DFT results

added fluorine atom in amorphous Ru37Ta37N26, averaged over supercells, rate-determining saddle of the easiest path percolating through the periodic cell; r2SCAN (remark: a learned potential made the glass); dNN of F 2.08 angstrom; number of host atoms coordinating F 3.3